When Ga on Si's site in alpha-Si3N4 [P31c] (on the 6c site with 4 N neighbours at a mean 1.73 Å) is calculated with r2SCAN meta-GGA, the nearest-neighbour Ga–N distance, charge state 0 is 1.84 Å, the gallium displacement from the lattice site in the 0 charge state is 0.06 Å, the nearest-neighbour Ga–N distance, charge state -1 is 1.85 Å and the gallium displacement from the lattice site in the -1 charge state is 0.03 Å. When Ga on Al's site in InAl7N8 [Cm] (an ordered alloy, on the 2a site with 4 N neighbours at a mean 1.91 Å) is calculated with HSE06 hybrid DFT, the nearest-neighbour Ga–N distance, charge state 0 is 1.94 Å and the gallium displacement from the lattice site in the 0 charge state is 0.01 Å. We ran r2SCAN meta-GGA on a Ga-for-Si substitution in silicon carbodiimide nitride [Aea2, No. 41] and found that its nearest-neighbour Ga–N distance, charge state 0 is 1.86 Å, its gallium displacement from the lattice site in the 0 charge state is 0.05 Å, its nearest-neighbour Ga–N distance, charge state -1 is 1.87 Å and its gallium displacement from the lattice site in the -1 charge state is 0.13 Å. When a Ga-for-Ta substitution in orthorhombic tritantalum pentanitride (8f position, CN = 6 (N), average neighbour distance 2.09 Å) is calculated with HSE06 hybrid DFT (remark: this charge state isn't settled), the nearest-neighbour Ga–N distance, charge state +2 is 1.94 Å, the gallium displacement from the lattice site in the +2 charge state is 0.27 Å, the nearest-neighbour Ga–N distance, charge state +1 is 1.93 Å, the gallium displacement from the lattice site in the +1 charge state is 0.27 Å, the nearest-neighbour Ga–N distance, charge state -2 is 1.92 Å and the gallium displacement from the lattice site in the -2 charge state is 0.10 Å. When a Ga-for-B substitution in h-boron nitride [P6_3/mmc, No. 194] is calculated with HSE06 hybrid DFT (remark: this charge state isn't settled), the nearest-neighbour Ga–N distance, charge state 0 is 1.78 Å, the gallium displacement from the lattice site in the 0 charge state is 0.95 Å, the nearest-neighbour Ga–N distance, charge state -2 is 1.90 Å and the gallium displacement from the lattice site in the -2 charge state is 1.02 Å.